{"compound": "cubic Cs2LiCdF6", "space_group": "No. 225", "method": "HSE06", "magnitude of the largest Cd magnetic moment within atomic spheres [Bohr magnetons]": 0.18, "magnitude of the largest F magnetic moment within atomic spheres [Bohr magnetons]": 0.15}
{"compound": "Cr2(CN2)3", "space_group": "R-3c", "system": "at 300 K", "method": "r2SCAN", "κL [W m⁻¹ K⁻¹]": 26, "lattice thermal conductivity without isotope scattering [W m⁻¹ K⁻¹]": 26, "lattice thermal conductivity of a polycrystal with 100 nm grains [W m⁻¹ K⁻¹]": 14, "phononic thermal diffusivity [mm²/s]": 11, "heat-capacity-weighted anharmonic linewidth-to-frequency ratio in percent": 0.64}